Q: What does rVV10 give for the neutral Te_Sb defect (site 2 of 2) in GeGa₂Sb₂Te₇ [P3m1, trigonal] (36-site supercell)?
A: The average DOS within approximately ±0.4 eV of the Fermi level is 0.438 states/eV per atom.

Task: estimate the DFT-PBE result for O substituting for N in VWCN [R3m] (25% O).
Answer: average DOS within approximately ±0.4 eV of the Fermi level 0.513 states/eV per atom

Task: estimate the DFT-PBE result for Be₄ReGa [F4̄3m, cubic].
Answer: average DOS within approximately ±0.4 eV of the Fermi level 0.462 states/eV per atom

Task: estimate the DFT (LDA) result for the neutral V_N defect in ordered Zr₀.₅Ti₀.₅N [R3̄m, rhombohedral] (28-site supercell).
Answer: average DOS within approximately ±0.4 eV of the Fermi level 0.384 states/eV per atom

Q: What does rev-vdW-DF2 give for the neutral W_Te defect (next to 3 Nb) in NbWTe₄ [P6̄m2, hexagonal] (24-site supercell)?
A: The average DOS within approximately ±0.4 eV of the Fermi level is 0.274 states/eV per atom.

Task: estimate the DFT (LDA) result for a neutral B vacancy in AlBNSb [P3m1] (36-atom cell).
Answer: average DOS within approximately ±0.4 eV of the Fermi level 0.104 states/eV per atom

Q: What does DFT (LDA) give for the Zr_Ti defect in TiGeSi [Fdd2, orthorhombic] (8.33% Zr-doped)?
A: The average DOS within approximately ±0.4 eV of the Fermi level is 0.367 states/eV per atom.

Q: What does DFT-PBEsol give for the Zr_Ti defect in Hf₂TiC₃ [P3̄m1, trigonal] (1 out of 4)?
A: The average DOS within approximately ±0.4 eV of the Fermi level is 0.150 states/eV per atom.

Task: estimate the DFT-PBE result for Hf substituting for W in hexagonal WC [P-6m2] (1 in 18).
Answer: average DOS within approximately ±0.4 eV of the Fermi level 0.234 states/eV per atom

Q: What does DFT-PBE give for the Si_P defect in Ga₂Al₂N₂AsP [P2, monoclinic] (1 out of 4)?
A: The average DOS within approximately ±0.4 eV of the Fermi level is 0.178 states/eV per atom.

Q: What does AM05 give for the O_N defect (site 3 of 4) in YSc₇N₈ [C2/m, monoclinic] (12.5% O-doped)?
A: The average DOS within approximately ±0.4 eV of the Fermi level is 0.106 states/eV per atom.

Task: estimate the WC result for bcc gold.
Answer: average DOS within approximately ±0.4 eV of the Fermi level 0.314 states/eV per atom

Task: estimate the DFT (r2SCAN) result for the Si_Ir defect in rutile-type iridium oxide (1 out of 8).
Answer: average DOS within approximately ±0.4 eV of the Fermi level 0.418 states/eV per atom

Q: What does DFT (LDA) give for SnGe4C [P3m1]?
A: The average DOS within approximately ±0.4 eV of the Fermi level is 0.147 states/eV per atom.

Task: estimate the DFT (r2SCAN) result for B substituting for N in CaN2 [I4/mmm] (1 in 16).
Answer: average DOS within approximately ±0.4 eV of the Fermi level 0.439 states/eV per atom

Q: What does WC give for an isolated sheet of titanium diselenide (in-plane strain εxx = εyy = +3%)?
A: The average DOS within approximately ±0.4 eV of the Fermi level is 0.254 states/eV per atom.